Computed values

unsupported (101) nanosheet comprising 6 cationic layers of t-HfO2 (P42/nmc), indexed using lattice constants 3.6 × 3.6 × 5.2 Å, uncoated, 1 V_O and 1 Hf-site Mg per lateral cell of 45 Å², dopants confined to the second cation plane from the top by LDA on r²SCAN+rVV10 geometries (remark: not checked against measurements; the doped film is only metastable) -> solution energy (taking up rock-salt MgO and giving off monoclinic HfO2) 0.591 eV per Mg, ΔE_vac(doped) − ΔE_vac(undoped) with ΔE_vac taken as dopant-side face minus far face -0.63 eV